LAK on r2SCAN geometries predicts that an O atom (bonded to 1 Ga and 2 Zn; 3.80 Å from the defect) at interstitial H (charge -1; as a hydroxyl; nearest metals In at 2.5 Å, Ga at 2.5 Å, Ga at 2.6 Å, Zn at 2.6 Å and In at 3.1 Å) in amorphous InGaZnO4 of low density (5.53 g/cm³) (remark: such values missed their lab check; a learned potential made the glass; metals trap two of the electrons, and in HSE06 such forms are almost never as stable as charge +1; includes a lasting rearrangement of the glass) has a ¹⁷O quadrupole coupling C_Q (eQV_zz/h) of 5.01 MHz.